hybrid DFT (HSE06) predicts that TaSnSi4CGe5 in R3, rhombohedral (remark: doubtful: it includes the strain energy of another functional's geometry) has an E_f of 0.47 eV per atom.

DFT (r2SCAN) gives CaPt3CuB in P6/mmm an E_f of -0.72 eV per atom.

DFT (PBEsol) predicts that Sn2Cd3Se2Te3 in R-3m, rhombohedral has an E_f of -0.34 eV per atom.

PET-OMat-S (machine-learned potential) predicts that In2Cu3 in R-3m, rhombohedral has an E_f of 0.23 eV per atom.

PET-MAD-S 1.6 (machine-learned potential) predicts that La2Pt4InCd3 in P-4m2 has an E_f of -0.68 eV per atom.

DFT (LDA) predicts that SnPt3S3Se5 in Pm, monoclinic (remark: doubtful: it includes the strain energy of another functional's geometry) has an E_f of -0.43 eV per atom.

DFT (PBEsol) predicts that MgAl2GeN4 in I-42m, tetragonal has an E_f of -1.03 eV per atom.

DFT (LDA) predicts that Sc2Se3 in Pnma (remark: doubtful: it includes the strain energy of another functional's geometry) has an E_f of -1.76 eV per atom.